Calculated properties

1. CdCr3S4 (space group #31): r²SCAN shear modulus G 18 GPa, tensile modulus 47 GPa